- Er1 In2 N6 Sc3 [P3m1]: PET-OMat-S (machine-learned potential) C44 101.2 GPa, Poisson's ratio (Voigt–Reuss–Hill average) 0.235, aggregate compressional wave velocity VP 6.960 km/s, transverse acoustic velocity vT in polycrystalline form 4.098 km/s, θD^el 583.1 K
- Ge1 Mg4 O8 Si1 [F-43m]: GGA-PBEsol C44 119.0 GPa, Poisson's ratio (Voigt–Reuss–Hill average) 0.243, aggregate compressional wave velocity VP 8.949 km/s, transverse acoustic velocity vT in polycrystalline form 5.213 km/s, θD^el 805.6 K
- Hg4SSe2Te [I-42m]: PET-MAD-S 1.6+D3(BJ) (machine-learned potential) C44 19.62 GPa, Poisson's ratio (Voigt–Reuss–Hill average) 0.385, aggregate compressional wave velocity VP 2.874 km/s, transverse acoustic velocity vT in polycrystalline form 1.242 km/s, θD^el 134.9 K
- Ge1 La1 Ni1 [I4_1md]: PET-OMat-S (machine-learned potential) C44 22.71 GPa, Poisson's ratio (Voigt–Reuss–Hill average) 0.374, aggregate compressional wave velocity VP 4.059 km/s, transverse acoustic velocity vT in polycrystalline form 1.819 km/s, θD^el 220.6 K
- Cl6 In2 Na1 Sc1 [R3]: PET-MAD-S 1.6 (machine-learned potential) C44 9.05 GPa, Poisson's ratio (Voigt–Reuss–Hill average) 0.337, aggregate compressional wave velocity VP 2.846 km/s, transverse acoustic velocity vT in polycrystalline form 1.411 km/s, θD^el 155.8 K
- CdHgSeTe [R3m]: GGA-PBEsol C44 12.16 GPa, Poisson's ratio (Voigt–Reuss–Hill average) 0.360, aggregate compressional wave velocity VP 3.075 km/s, transverse acoustic velocity vT in polycrystalline form 1.438 km/s, θD^el 152.7 K
- Mg2SiTe4 [I-42m]: GGA-PBEsol C44 14.45 GPa, maximum zone-centre vibrational frequency of the computational cell 365.8 1/cm, Poisson's ratio (Voigt–Reuss–Hill average) 0.333, aggregate compressional wave velocity VP 2.868 km/s, transverse acoustic velocity vT in polycrystalline form 1.434 km/s, θD^el 148.5 K
- Al4 As1 P1 Sb2 [R3m]: PET-MAD-S 1.6 (machine-learned potential) C44 31.67 GPa, Poisson's ratio (Voigt–Reuss–Hill average) 0.265, empirical-model Hv 5.114 GPa, aggregate compressional wave velocity VP 5.327 km/s, transverse acoustic velocity vT in polycrystalline form 3.014 km/s, θD^el 339.2 K
- Cd1 Pb3 S1 Te3 [R3m]: PET-OMAD-S (machine-learned potential) C44 27.37 GPa, Poisson's ratio (Voigt–Reuss–Hill average) 0.318, aggregate compressional wave velocity VP 2.978 km/s, transverse acoustic velocity vT in polycrystalline form 1.538 km/s, θD^el 165.5 K
- chalcopyrite CuBS2: PET-OMAD-S (machine-learned potential) C44 78.93 GPa, Poisson's ratio (Voigt–Reuss–Hill average) 0.279, aggregate compressional wave velocity VP 7.022 km/s, transverse acoustic velocity vT in polycrystalline form 3.891 km/s, θD^el 538.6 K
- ordered Mg0.2Cd0.8S [R3m]: PET-MAD-S 1.6 (machine-learned potential) C44 13.87 GPa, Poisson's ratio (Voigt–Reuss–Hill average) 0.379, aggregate compressional wave velocity VP 4.359 km/s, transverse acoustic velocity vT in polycrystalline form 1.923 km/s, θD^el 221.5 K
- As1 Bi1 Ga2 [I-42d]: GGA-PBEsol C44 38.97 GPa, maximum zone-centre vibrational frequency of the computational cell 245.3 1/cm, Poisson's ratio (Voigt–Reuss–Hill average) 0.261, aggregate compressional wave velocity VP 3.772 km/s, transverse acoustic velocity vT in polycrystalline form 2.144 km/s, θD^el 237.2 K
- AgPt2Zn2Ga2 [R-3m]: PET-MAD-S 1.6 (machine-learned potential) C44 23.26 GPa, Poisson's ratio (Voigt–Reuss–Hill average) 0.355, aggregate compressional wave velocity VP 3.679 km/s, transverse acoustic velocity vT in polycrystalline form 1.745 km/s, θD^el 232.3 K
- Au1 In1 Pd2 [I4/mmm]: PET-OMAD-S (machine-learned potential) C44 70.99 GPa, Poisson's ratio (Voigt–Reuss–Hill average) 0.370, aggregate compressional wave velocity VP 4.002 km/s, transverse acoustic velocity vT in polycrystalline form 1.818 km/s, θD^el 241.0 K
- RuPtGa2 [P4/mmm]: PET-MAD-S 1.6 (machine-learned potential) C44 87.41 GPa, Poisson's ratio (Voigt–Reuss–Hill average) 0.318, aggregate compressional wave velocity VP 4.902 km/s, transverse acoustic velocity vT in polycrystalline form 2.535 km/s, θD^el 350.8 K
- N1 Ti1 V1 [P4/nmm]: MACE-MPA-0 (machine-learned potential) C44 105.9 GPa, Poisson's ratio (Voigt–Reuss–Hill average) 0.264, aggregate compressional wave velocity VP 8.085 km/s, transverse acoustic velocity vT in polycrystalline form 4.576 km/s, θD^el 681.1 K
- RbCrSe2 [I-4m2]: SevenNet-0 (machine-learned potential) (remark: doubtful: it relaxed to a cell whose proportions differ from the given one's by over 8%) C44 9.65 GPa, Poisson's ratio (Voigt–Reuss–Hill average) 0.301, aggregate compressional wave velocity VP 2.840 km/s, transverse acoustic velocity vT in polycrystalline form 1.516 km/s, θD^el 163.2 K
- C2 Hf1 Si1 [P6_3mc]: PET-OMAD-S (machine-learned potential) C44 33.44 GPa, Poisson's ratio (Voigt–Reuss–Hill average) 0.349, aggregate compressional wave velocity VP 5.763 km/s, transverse acoustic velocity vT in polycrystalline form 2.776 km/s, θD^el 394.6 K
- AuAg2Zn [P4/mmm]: PET-OMat-S (machine-learned potential) C44 32.22 GPa, Poisson's ratio (Voigt–Reuss–Hill average) 0.391, aggregate compressional wave velocity VP 3.339 km/s, transverse acoustic velocity vT in polycrystalline form 1.415 km/s, θD^el 185.1 K
- As2 Cd1 [I4_122]: r²SCAN C44 32.98 GPa, Poisson's ratio (Voigt–Reuss–Hill average) 0.289
- Cs1 Li1 Te1 [P-6m2]: MACE-MPA-0 (machine-learned potential) C44 10.40 GPa, Poisson's ratio (Voigt–Reuss–Hill average) 0.206, aggregate compressional wave velocity VP 2.942 km/s, transverse acoustic velocity vT in polycrystalline form 1.791 km/s, θD^el 174.7 K
- C1 Ga1 La2 Ni1 [P4/mmm]: HSE C44 34.48 GPa, Poisson's ratio (Voigt–Reuss–Hill average) 0.308, aggregate compressional wave velocity VP 4.552 km/s, transverse acoustic velocity vT in polycrystalline form 2.396 km/s, θD^el 287.7 K
- Al3 P4 Tl1 [P3m1]: PET-OMat-S (machine-learned potential) C44 34.92 GPa, Poisson's ratio (Voigt–Reuss–Hill average) 0.269, aggregate compressional wave velocity VP 5.761 km/s, transverse acoustic velocity vT in polycrystalline form 3.240 km/s, θD^el 380.2 K
- Nb1 Ru1 Ti2 [P4/mmm]: PET-OMat-S (machine-learned potential) C44 67.03 GPa, Poisson's ratio (Voigt–Reuss–Hill average) 0.338, aggregate compressional wave velocity VP 5.669 km/s, transverse acoustic velocity vT in polycrystalline form 2.802 km/s, θD^el 370.5 K
- Hf1 Mg1 O6 Sc2 [R-3]: MACE-MPA-0 (machine-learned potential) C44 39.97 GPa, Poisson's ratio (Voigt–Reuss–Hill average) 0.245, aggregate compressional wave velocity VP 6.252 km/s, transverse acoustic velocity vT in polycrystalline form 3.633 km/s, θD^el 517.4 K
- Ag1 Au1 Br6 [P312]: GGA-PBEsol C44 7.45 GPa, Poisson's ratio (Voigt–Reuss–Hill average) 0.382, aggregate compressional wave velocity VP 2.618 km/s, transverse acoustic velocity vT in polycrystalline form 1.146 km/s, θD^el 129.6 K
- Ga1 N7 Sc6 [R-3]: PET-OMat-S (machine-learned potential) C44 119.2 GPa, Poisson's ratio (Voigt–Reuss–Hill average) 0.224, aggregate compressional wave velocity VP 8.946 km/s, transverse acoustic velocity vT in polycrystalline form 5.333 km/s, θD^el 782.5 K
- K1 N1 Se1 Sr2 [P4/mmm]: PET-OMAD-S (machine-learned potential) C44 19.15 GPa, Poisson's ratio (Voigt–Reuss–Hill average) 0.171, aggregate compressional wave velocity VP 4.530 km/s, transverse acoustic velocity vT in polycrystalline form 2.855 km/s, θD^el 315.3 K
- C2 P1 S1 V4 [P-6m2]: SevenNet-l3i5 (machine-learned potential) C44 111.3 GPa, Poisson's ratio (Voigt–Reuss–Hill average) 0.319, aggregate compressional wave velocity VP 7.056 km/s, transverse acoustic velocity vT in polycrystalline form 3.636 km/s, θD^el 541.3 K
- Cu1 Ta2 V3 [R-3m]: PET-OMat-S (machine-learned potential) C44 65.03 GPa, Poisson's ratio (Voigt–Reuss–Hill average) 0.349, aggregate compressional wave velocity VP 4.797 km/s, transverse acoustic velocity vT in polycrystalline form 2.309 km/s, θD^el 314.9 K
- As1 Sc2 Sn1 [R-3m]: SevenNet-0 (machine-learned potential) C44 20.79 GPa, Poisson's ratio (Voigt–Reuss–Hill average) 0.398, aggregate compressional wave velocity VP 4.375 km/s, transverse acoustic velocity vT in polycrystalline form 1.798 km/s, θD^el 213.3 K
- BaLaCoO4 [I4mm]: MACE-MPA-0 (machine-learned potential) C44 47.73 GPa, Poisson's ratio (Voigt–Reuss–Hill average) 0.300, aggregate compressional wave velocity VP 4.701 km/s, transverse acoustic velocity vT in polycrystalline form 2.512 km/s, θD^el 339.3 K